DFT results

r2SCAN predicts that Cu1 Li3 (No. 194) has an enthalpy of formation of 0.07 eV atom⁻¹. PBEsol, at 300 K with vibrations gives Cd2 Hg1 Li1 (No. 63) a vibrationally corrected PBEsol equilibrium volume at 300 K of 19.65 Å³ per atom.